Calculated properties

With PBEsol, we obtain for the (100) face of TaAsO5 [P4/n, no. 85] (slab thickness = 6.6 Å) a surface energy of 0.9 J/m². With vdW-DF-cx, we obtain for the (10-10) surface of Pt2Pd7 [P-62m] (13.1 Å film) (remark: doubtful: it includes the strain energy of another functional's geometry) a surface energy of 2.0 J/m². Calculations on the (110) surface of MgAu2Bi [P4/mmm] (7.3 Å film) with PBEsol+D3 (remark: doubtful: it includes the strain energy of another functional's geometry) yield a surface energy of 1.3 J/m². Calculations on the (10-10) face of CdCo2F6 [P-31m, no. 162] (slab thickness = 9.0 Å) with LDA+U (remark: doubtful: it includes the strain energy of another functional's geometry) yield a surface energy of 1.1 J/m². Calculations on the (100) face of Y5PtSe4 [I4/mmm, no. 139] (slab thickness = 6.0 Å) with PET-OMat-S (machine-learned potential) yield a surface energy of 0.9 J/m². Calculations on the (110) face of MnP-type iridium monosilicide [Pnma, no. 62] (slab thickness = 9.8 Å) with PBEsol yield a surface energy of 2.3 J/m². Calculations on the (101) face of CaLaCo4P4 [P4/mmm, no. 123] (slab thickness = 7.1 Å) with r2SCAN yield a surface energy of 1.3 J/m². With HSE06, we obtain for the (010) face of CrAu8Ag2 [P-1, no. 2] (slab thickness = 9.8 Å) (remark: not the ground state; doubtful: it includes the strain energy of another functional's geometry) a surface energy of 1.0 J/m². With HSE06, we obtain for the (010) surface of HfW2TiO8 [Imm2] (10.2 Å film) (remark: doubtful: it includes the strain energy of another functional's geometry) a surface energy of 1.0 J/m². Calculations on the (110) face of ScAgZn2 [Fm-3m, no. 225] (slab thickness = 13.5 Å) with HSE12s (remark: doubtful: it includes the strain energy of another functional's geometry) yield a surface energy of 1.2 J/m². With r²SCAN+rVV10, we obtain for the (11-20) surface of 1T-PdSe2 [P-3m1] (9.4 Å film) (remark: doubtful: it includes the strain energy of another functional's geometry) a surface energy of 0.9 J/m². Calculations on the (100) face of cesium uranate [I4/mmm, no. 139] (slab thickness = 8.7 Å) with HSEsol (remark: doubtful: it includes the strain energy of another functional's geometry) yield a surface energy of 0.5 J/m². Calculations on the (110) face of WIrCo2 [Cmcm, no. 63] (slab thickness = 9.1 Å) with HSE06 (remark: doubtful: it includes the strain energy of another functional's geometry) yield a surface energy of 2.0 J/m². Calculations on the (101) surface of ScTa2Ga4 [I4/mmm] (12.6 Å film) with MACE-MPA-0 (machine-learned potential) yield a surface energy of 1.4 J/m². With HSE12+SOC, we obtain for the (110) face of Ta4Rh [I4/m, no. 87] (slab thickness = 10.1 Å) (remark: doubtful: it includes the strain energy of another functional's geometry) a surface energy of 3.7 J/m². With r2SCAN, we obtain for the (001) face of Nb5GaSn2 [C2/c, no. 15] (slab thickness = 11.5 Å) a surface energy of 1.9 J/m². With PBEsol, we obtain for the (11-20) face of LaYPS [R3m, no. 160] (slab thickness = 4.0 Å) a surface energy of 1.2 J/m². Calculations on the (110) face of CuBO2 [I-42d, no. 122] (slab thickness = 15.2 Å) with HSE06 yield a surface energy of 0.4 J/m². With MACE-MPA-0 (machine-learned potential), we obtain for the (111) face of Ni3Sb [Pm-3m, no. 221] (slab thickness = 8.5 Å) a surface energy of 1.2 J/m². Calculations on the (11-20) face of AuSnBi [P3m1, no. 156] (slab thickness = 4.2 Å) with r2SCAN (remark: doubtful: it includes the strain energy of another functional's geometry) yield a surface energy of 0.5 J/m². With LDA, we obtain for the (010) surface of Ag2Cu3In [Cm] (7.6 Å film) (remark: doubtful: it includes the strain energy of another functional's geometry) a surface energy of 1.3 J/m². With PET-OMAD-S (machine-learned potential), we obtain for the (010) surface of CaYRhGa [Amm2] (8.1 Å film) a surface energy of 0.9 J/m². With LDA, we obtain for the (001) face of NbMo2 [I4/mmm, no. 139] (slab thickness = 14.3 Å) (remark: doubtful: it includes the strain energy of another functional's geometry) a surface energy of 4.0 J/m². Calculations on the (110) face of Ru4CuAl5 [P4/mmm, no. 123] (slab thickness = 8.5 Å) with BEEF-vdW (remark: doubtful: it includes the strain energy of another functional's geometry) yield a surface energy of 2.1 J/m². Calculations on the (110) surface of HfAu2Zn [Fm-3m] (6.9 Å film) with r2SCAN yield a surface energy of 1.4 J/m². Calculations on the (100) face of Pt2Ni2Cu5Al [C2, no. 5] (slab thickness = 6.3 Å) with r2SCAN yield a surface energy of 1.7 J/m². With vdW-DF3-opt1, we obtain for the (001) face of Zr2NiCu [P21/m, no. 11] (slab thickness = 17.8 Å) (remark: doubtful: it includes the strain energy of another functional's geometry) a surface energy of 2.2 J/m². With PBEsol, we obtain for the (010) face of ordered In0.8Al0.2P0.4As0.6 [Cm, no. 8] (slab thickness = 4.2 Å) a surface energy of 0.5 J/m². Calculations on the (010) face of Mg3SSe2 [Cc, no. 9] (slab thickness = 12.4 Å) with HSE06 yield a surface energy of 0.5 J/m². Calculations on the (11-20) surface of VW2CN2 [P-6m2] (8.5 Å film) with MACE-MPA-0 (machine-learned potential) yield a surface energy of 2.4 J/m². Calculations on the (100) face of Pt2AuGa2 [P4/mbm, no. 127] (slab thickness = 3.7 Å) with r²SCAN+D3(BJ)-ATM yield a surface energy of 1.7 J/m². With PBEsol, we obtain for the (100) face of Zr2TiN [Immm, no. 71] (slab thickness = 9.9 Å) a surface energy of 2.4 J/m².